DFT results

At the GGA-PBEsol level, Cd2 Hg1 S6 Zn3 in P3m1, No. 156 (biaxial ε∥ = -2%, (10-10) plane) shows a V/N of 21.5 Å3/atom. At the GGA-PBEsol level, La3 Sb2 Se1 in P-3m1, No. 164 shows a minimum optical phonon frequency ω_min at the Γ point (imaginary modes negative) of 73.76 cm^-1, a phonon-induced electrical resistivity parallel to the basal plane at room temperature of 31.24 μΩ cm, a phonon-limited electrical resistivity ρc at room temperature of 41.00 μΩ cm, an electron-phonon coupling constant λ of 0.236 and an electronic mean free path at room temperature of 8.847 nm. At the r²SCAN level, Mo1 N4 Sc2 in Fddd, No. 70 shows a hole effective mass (harmonic mean over directions) of 0.913 m0. At the r2SCAN+D3(BJ) level, VZnBr4 in C2/m (remark: not the ground state) shows a me* of 0.61 m0. At the HSE level, La1 P1 Se1 Sr1 in R3m, No. 160 (biaxial ε∥ = +1.6%, (0001) plane) shows a calculated smallest direct gap of 1.989 eV. According to r2SCAN+D3(BJ), Ca1 Mg3 Se4 in Cm, No. 8 (-3.6% uniaxial strain parallel to [010]) has a calculated smallest direct gap of 3.237 eV. At the r²SCAN level, Cu2 Ga2 S1 Te3 in C2, No. 5 shows a calculated band gap of 0.77 eV. According to GGA-PBEsol, Cd1 Cu2 Mg2 in I4/mmm, No. 139 (remark: doubtful) has a DOS within ~0.2 eV of EF of 0.322 states/eV per atom. According to MS-PBEl, Ba1 Se3 Si1 in C2/m, No. 12 has an E_form of -1.18 eV/atom. At the DFT-LDA level, F2 Fe2 O1 Pb2 S2 in I4/mmm, No. 139 (at p = 4 GPa) shows a DOS within ~0.2 eV of EF of 0.419 states/eV per atom, a spin polarization ratio near the Fermi energy of -59.62 % and a max. atomic spin moment ms of 3.437 μB. At the r²SCAN level, BaPdCuGa in R3m (-3% biaxial strain in the (0001) plane) shows a strain perpendicular to the (0001) plane of 2.242 %. According to MS-B86bl, In2 Rh1 in Cmc2_1, No. 36 (-3% uniaxial strain parallel to [001]) has a DOS within ~0.2 eV of EF of 0.425 states/eV per atom. At the HSEsol level, Ba2PbSiSe6 in C2 shows a hole effective mass (harmonic mean over directions) of 0.864 m0. At the GGA-PBEsol level, Cd1 S2 Se2 Zn3 in Amm2, No. 38 shows a me* of 0.12 m0. At the GGA-PBEsol level, Cu2 Ge4 Ti1 V1 in P4mm, No. 99 shows a minimum optical phonon frequency ω_min at the Γ point (imaginary modes negative) of 99.43 cm^-1, a phonon-induced electrical resistivity parallel to the basal plane at room temperature of 27.00 μΩ cm, a phonon-limited electrical resistivity ρc at room temperature of 67.36 μΩ cm, an electron-phonon coupling constant λ of 0.192 and an electronic mean free path at room temperature of 10.50 nm. According to r²SCAN, Cd1 Hg2 Te4 Zn1 in P-4m2, No. 115 has a me* of 0.03 m0.